{"formula": "Mg2ZnGa", "sg": "Amm2, orthorhombic", "xc": "r2SCAN meta-GGA", "ε2 at 0.5 eV excluding the intraband (Drude) term": 32, "ε2 at 0.75 eV excluding the intraband (Drude) term": 17, "ε2 at 1 eV excluding the intraband (Drude) term": 15, "ε2 at 1.25 eV excluding the intraband (Drude) term": 15, "ε2 at 1.5 eV excluding the intraband (Drude) term": 29, "ε2 at 2 eV excluding the intraband (Drude) term": 36}
{"formula": "VFeNiRh", "sg": "Pmmm, orthorhombic", "xc": "r2SCAN meta-GGA", "ε2 at 3 eV excluding the intraband (Drude) term": 23, "ε2 at 5 eV excluding the intraband (Drude) term": 6.9}
{"formula": "YCuZnGa2", "sg": "I-4m2, tetragonal", "xc": "r2SCAN meta-GGA", "ε2 at 3 eV excluding the intraband (Drude) term": 11, "ε2 at 5 eV excluding the intraband (Drude) term": 10}
{"formula": "ordered Mg0.25Zn0.75Au", "sg": "P4/mmm, tetragonal", "xc": "r2SCAN meta-GGA", "ε2 at 3 eV excluding the intraband (Drude) term": 5.8, "ε2 at 5 eV excluding the intraband (Drude) term": 3.1}
{"formula": "ScNi2Al", "sg": "P6_3/mmc, hexagonal", "xc": "r2SCAN meta-GGA", "ε2 at 3 eV excluding the intraband (Drude) term": 10, "ε2 at 5 eV excluding the intraband (Drude) term": 11}
{"formula": "Rh5Ir4", "sg": "I4/mmm", "xc": "r2SCAN meta-GGA", "ε2 at 3 eV excluding the intraband (Drude) term": 16, "ε2 at 5 eV excluding the intraband (Drude) term": 3.9}
{"formula": "ordered Ba0.5Sr0.5Sn3", "sg": "P-6m2, hexagonal", "xc": "r2SCAN meta-GGA", "ε2 at 0.5 eV excluding the intraband (Drude) term": 53, "ε2 at 0.75 eV excluding the intraband (Drude) term": 31, "ε2 at 1 eV excluding the intraband (Drude) term": 21, "ε2 at 1.25 eV excluding the intraband (Drude) term": 15, "ε2 at 1.5 eV excluding the intraband (Drude) term": 16, "ε2 at 2 eV excluding the intraband (Drude) term": 23}
{"formula": "Y3Mg2RhIr2In", "sg": "Amm2, orthorhombic", "xc": "r2SCAN meta-GGA", "ε2 at 0.5 eV excluding the intraband (Drude) term": 67, "ε2 at 0.75 eV excluding the intraband (Drude) term": 44, "ε2 at 1 eV excluding the intraband (Drude) term": 35, "ε2 at 1.25 eV excluding the intraband (Drude) term": 32, "ε2 at 1.5 eV excluding the intraband (Drude) term": 30, "ε2 at 2 eV excluding the intraband (Drude) term": 19}
{"formula": "Zr5Si2Bi", "sg": "I4/mcm, tetragonal", "xc": "r2SCAN meta-GGA", "ε2 at 0.5 eV excluding the intraband (Drude) term": 65, "ε2 at 0.75 eV excluding the intraband (Drude) term": 43, "ε2 at 1 eV excluding the intraband (Drude) term": 25, "ε2 at 1.25 eV excluding the intraband (Drude) term": 19, "ε2 at 1.5 eV excluding the intraband (Drude) term": 20, "ε2 at 2 eV excluding the intraband (Drude) term": 16}
{"formula": "BaScMg4", "sg": "F-43m, cubic", "xc": "r2SCAN meta-GGA", "ε2 at 3 eV excluding the intraband (Drude) term": 14, "ε2 at 5 eV excluding the intraband (Drude) term": 1.8}
{"formula": "CuNiSe2", "sg": "P-1, triclinic", "xc": "r2SCAN meta-GGA", "ε2 at 0.5 eV excluding the intraband (Drude) term": 57, "ε2 at 0.75 eV excluding the intraband (Drude) term": 43, "ε2 at 1 eV excluding the intraband (Drude) term": 32, "ε2 at 1.25 eV excluding the intraband (Drude) term": 25, "ε2 at 1.5 eV excluding the intraband (Drude) term": 19, "ε2 at 2 eV excluding the intraband (Drude) term": 11}
{"formula": "RhSi4P4", "sg": "P1, triclinic", "xc": "r2SCAN meta-GGA", "ε2 at 3 eV excluding the intraband (Drude) term": 13, "ε2 at 5 eV excluding the intraband (Drude) term": 17}
{"formula": "Pd2In3", "sg": "P-3m1, trigonal", "xc": "r2SCAN meta-GGA", "ε2 at 0.5 eV excluding the intraband (Drude) term": 33, "ε2 at 0.75 eV excluding the intraband (Drude) term": 17, "ε2 at 1 eV excluding the intraband (Drude) term": 11, "ε2 at 1.25 eV excluding the intraband (Drude) term": 17, "ε2 at 1.5 eV excluding the intraband (Drude) term": 22, "ε2 at 2 eV excluding the intraband (Drude) term": 21}
{"formula": "BaSrPd4Si2", "sg": "P-6m2", "xc": "r2SCAN meta-GGA", "ε2 at 0.5 eV excluding the intraband (Drude) term": 14, "ε2 at 0.75 eV excluding the intraband (Drude) term": 5.4, "ε2 at 1 eV excluding the intraband (Drude) term": 5.0, "ε2 at 1.25 eV excluding the intraband (Drude) term": 5.3, "ε2 at 1.5 eV excluding the intraband (Drude) term": 9.3, "ε2 at 2 eV excluding the intraband (Drude) term": 7.8}
{"formula": "Ta4AlGe", "sg": "P4/mcc, tetragonal", "xc": "r2SCAN meta-GGA", "ε2 at 0.5 eV excluding the intraband (Drude) term": 46, "ε2 at 0.75 eV excluding the intraband (Drude) term": 29, "ε2 at 1 eV excluding the intraband (Drude) term": 23, "ε2 at 1.25 eV excluding the intraband (Drude) term": 21, "ε2 at 1.5 eV excluding the intraband (Drude) term": 26, "ε2 at 2 eV excluding the intraband (Drude) term": 23}
{"formula": "Pd8AuGa2", "sg": "C2/m, monoclinic", "xc": "r2SCAN meta-GGA", "ε2 at 0.5 eV excluding the intraband (Drude) term": 66, "ε2 at 0.75 eV excluding the intraband (Drude) term": 54, "ε2 at 1 eV excluding the intraband (Drude) term": 45, "ε2 at 1.25 eV excluding the intraband (Drude) term": 32, "ε2 at 1.5 eV excluding the intraband (Drude) term": 26, "ε2 at 2 eV excluding the intraband (Drude) term": 17}